U2I6Br (#1) | r²SCAN+U | volume: 53.4 Å³ per atom
Ta3Au2 (#139) | r²SCAN | volume: 17.6 Å³ per atom